HSE06@PBE run on rhombohedral zinc silicon nitride (ZnSiN₂) in R3̄m, rhombohedral, lattice parameters set to ZnGeN₂ values finished: calculated smallest direct gap = 3.405 eV
PBE run on In3Ga2AlN6 in Cm, at 8 GPa finished: lattice constant a = 12.23 Å, lattice constant b = 3.312 Å, lattice constant c = 7.957 Å, density = 6.349 g/cm³, mean distance to the nearest neighbour = 1.984 Å, shortest distance from Al to its first shell of neighbours = 1.882 Å
PBE+D3(BJ) run on rhombohedral LiInNCl in R3m, rhombohedral finished: volume = 15.4 Å³ per atom
PBEsol run on orthorhombic MgCdHF₃ in Cmcm, orthorhombic, +0.5% equibiaxial strain in (001) finished: mean electron effective mass = 1.03 electron masses
SevenNet-0 (machine-learned potential) run on Heusler Co₂FeIn finished: longitudinal speed of sound in a polycrystal = 5.314 km/s, transverse speed of sound in a polycrystal = 2.187 km/s, elastic Debye temperature = 311.2 K
rigid-ion Morse (force field) run on tetragonal ordered Mg₀.₈Zn₀.₂O in I4/m, tetragonal, +2% equibiaxial strain in (001) finished: energy relative to the unstrained cell = 7.064 meV/atom, mean in-plane stress, positive in tension = 5.694 GPa
PBE run on rhombohedral RbO₃Cl in R3m, rhombohedral, +0.8% axial strain in the [11̄00] direction finished: calculated smallest direct gap = 5.339 eV
PBEsol run on orthorhombic cobalt monosilicide (CoSi) in Pnma, orthorhombic finished: density = 6.408 g/cm³, mean distance to the nearest neighbour = 2.257 Å, lattice constant a = 5.281 Å, lattice constant b = 2.871 Å, lattice constant c = 5.950 Å, shortest distance from Co to another atom = 2.257 Å [measured: CoSi (P213): density 6.56 g/cm³ (300 K)]
LDA run on rutile-type silica, +1.2% [100]/[001] shear strain finished: energy relative to the unstrained cell = 0.875 meV/atom, shear stress = 3.022 GPa
PBE run on trigonal Al₃PAsSb in P3m1, trigonal, ε = +2% along [112̄0], all other strain components zero finished: lowest optical phonon at the zone centre (negative if imaginary) = 55.18 cm⁻¹
PBEsol run on trigonal Ga₆P₅As in P3m1, trigonal, +6.75% [0001]/[11̄00] shear strain (remark: doubtful) finished: mean electronic relative permittivity = 10.90, long-wavelength refractive index (mean over directions) = 3.302
PBEsol run on trigonal ordered Sn₀.₃₇₅Ge₀.₃₇₅Si₀.₂₅ in P3m1, trigonal finished: density of states within about 0.2 eV of the Fermi level = 0.078 states/eV per atom
PW91 run on hexagonal Cu₂CdSn in P6̄m2, hexagonal, +2.4% equibiaxial strain in (112̄0) finished: density of states within about 0.2 eV of the Fermi level = 0.458 states/eV per atom, mean Fermi velocity = 9.569 10⁵ m/s
PBE run on trigonal CuZnO₂ in P3m1, trigonal finished: formation energy = -0.91 eV per atom
LDA run on cubic ScAgO₃ in Pm3̄m, cubic (remark: doubtful: it includes the strain energy of another functional's geometry) finished: formation energy = -1.07 eV per atom
r2SCAN run on La3YO6 in Pm, -1.5% biaxial strain in the (001) plane, other dimensions held finished: energy relative to the unstrained cell = 6.483 meV/atom, mean in-plane stress, positive in tension = -4.193 GPa
PBE run on hexagonal La2O3 in P-3m1, +1.5% biaxial strain in the (0001) plane finished: calculated smallest direct gap = 3.975 eV [measured: La2O3 (C-form, Ia-3): optical gap 5.6 eV (film, onset of strong absorption, UV absorption edge)]
r2SCAN+rVV10 run on monoclinic HfSnTe₃S in Pm, monoclinic (remark: doubtful) finished: density of states within about 0.2 eV of the Fermi level = 0.191 states/eV per atom
GW (G0W0@PBEsol) run on SnSiO4 in Cmmm finished: calculated smallest direct gap = 4.167 eV
PBE+D3(BJ) run on monoclinic ordered W₀.₇₅Mo₀.₂₅Se₀.₇₅Te₁.₂₅ in Pm, monoclinic, +1.6% axial strain in the [010] direction finished: volume = 23.0 Å³ per atom
PBEsol run on trigonal ordered In₀.₅Ga₀.₂₅Al₀.₂₅Sb in P3m1, trigonal (remark: without LO-TO splitting) finished: highest zone-center phonon frequency = 307 cm⁻¹
PBEsol run on cubic Ca₃NP in Pm3̄m, cubic finished: hole mass (harmonic mean over directions) = 0.229 m_e, shear modulus (Hill average) = 56.80 GPa, Young's modulus (Hill average) = 133.3 GPa, elastic constant C11 = 161.3 GPa, elastic constant C12 = 21.38 GPa
SCAN run on BiSbSeTe₂, ultrathin sheet, biaxial strain ε∥ = -1% finished: electron affinity = 4.39 eV
r2SCAN run on MgZnO2 in P-3m1, -1.2% uniaxial strain along [11-20] (remark: without LO-TO splitting) finished: highest zone-center phonon frequency = 672 cm⁻¹
PBE+D3 run on InAl2GaO6 in R3, +3% biaxial strain in the (0001) plane, other dimensions held finished: energy relative to the unstrained cell = 27.23 meV/atom, mean in-plane stress, positive in tension = 13.62 GPa
GW (G0W0@PBE) run on LiBr in Pm-3m finished: calculated smallest direct gap = 5.600 eV [measured: LiBr (NaCl structure, Fm-3m): band gap 7.95 eV]
PBE run on tetragonal MoAl₂ in I4₁/amd, tetragonal finished: formation energy = -0.15 eV per atom
PBEsol run on 4H-cadmium telluride finished: density = 5.885 g/cm³, mean distance to the nearest neighbour = 2.800 Å, lattice constant a = 4.573 Å, lattice constant c = 14.96 Å, mean distance from the Cd site to its 4 nearest neighbours = 2.802 Å [measured: CdTe (phase not stated): density 5.87 g/cm³ (4 K)]
MACE-MPA-0+D3(BJ) (machine-learned potential) run on rhombohedral ordered NaCl₀.₅Br₀.₅ in R3̄m, rhombohedral, -1% equibiaxial strain in (101̄0) finished: volume = 23.4 Å³ per atom
GW (G0W0@PBEsol) run on hexagonal titanium orthosilicate (TiSiO₄) in P6₃mc, hexagonal finished: calculated smallest direct gap = 7.195 eV
PBE run on InGa2NAs2 in P3m1 finished: volume = 21.4 Å³ per atom
r2SCAN run on Y2Ga2AlInN6 in P1, +1.6% biaxial strain in the (001) plane finished: mean electron effective mass = 0.35 electron masses